First-principles data

Si cluster model SiH(SiH3)2-H undergoing Si-H oxidation by HOCl in water, single-step oxidation in 1 M etchant, 3 extra water molecules treated explicitly by ωB97M-V/C-PCM//B3LYP-D4 (remark: this method missed its lab check) => Gibbs energy of the transition state relative to the separated reactants (Si-O forms, H-O forms, Si-H breaks, O-Cl breaks and H transfer, 25 °C) 152.7 kJ/mol